C2H6IN [Pbca]; rVV10; minimum optical phonon frequency ω_min at the Γ point (imaginary modes negative): 15.28 1/cm
rhombohedral B4CCl6O [#160]; DD-RSH-CAM; calculated minimum direct band gap: 7.795 eV
Cu2SiTe3 [Cc]; PET-OMat-S+D3(BJ) (machine-learned potential); volume per atom: 25.3 Å^3/atom
monoclinic AlAs5B2Ga2 [#8]; PBEsol (remark: doubtful: the gap is so narrow that the bands may be inverted); hole conductivity effective mass (directional harmonic mean): 0.322 m_e
hexagonal intermetallic ZrPtAl [#189], -3% uniaxial deformation along [1-100], cell otherwise fixed; CHGNet 0.3.0 (machine-learned potential); elastic strain energy: 8.280 meV per atom; axial stress under uniaxial loading (tensile positive): -5.332 GPa
BaPbAl4Se4Te4 [C222], on the lattice of BaCaAl4Se4Te4; HSE12; calculated minimum direct band gap: 3.037 eV; median optical transition energy E_med: 5.703 eV
tetragonal dititanium oxide [#136], lattice parameters set to Zr2O values; rMS-RPBEl; density of states within about 0.2 eV of the Fermi energy: 0.915 states/eV per atom
indium carbide InC12, ultrathin sheet; r²SCAN (remark: doubtful); WF: 3.52 eV
tetragonal intermetallic PtPd2Au [#123]; EAM (force field); G_VRH: 47.97 GPa; E_VRH: 133.5 GPa; elastic stiffness constant C11: 308.3 GPa; elastic stiffness constant C12: 149.5 GPa; elastic stiffness constant C13: 180.4 GPa; elastic stiffness constant C33: 225.6 GPa
rhombohedral platinum palladium silicide PtPdSi4 [#166]; HSE06; calculated electronic band gap: 0.00 eV
tetragonal intermetallic Cr5Re2 [#139]; PBEsol; density of states within about 0.2 eV of the Fermi energy: 0.927 states/eV per atom
La2AlLuO6 [Pm]; HSE06; calculated minimum direct band gap: 5.024 eV
trigonal STaTe3Zr [#156], -1.5% biaxial strain parallel to (0001); HSE06+D3(BJ); volume per atom: 23.6 Å^3/atom
triclinic C6H3F5O3Se [#2], external pressure of 0.5 GPa; PBEsol+D3; volume per atom: 10.4 Å^3/atom
InMnRh2 [P4/mmm]; r²SCAN+SOC; density of states within about 0.2 eV of the Fermi energy: 0.448 states/eV per atom; maximum spin magnetic moment on a single atom: 4.025 μB; largest single-atom μ_orb (magnitude): 0.013 μB
tetragonal intermetallic NiCo3Ag3Cu [#115]; PBEsol; density of states within about 0.2 eV of the Fermi energy: 1.157 states/eV per atom; spin polarisation near the Fermi level: -73.50 %; maximum spin magnetic moment on a single atom: 1.710 μB; MAE (positive for easy axis): -0.028 meV per atom; magnetocrystalline anisotropy energy density (positive for an easy axis): -0.344 MJ/m³; orbital moment m_orb of the most strongly magnetic element: 0.107 μB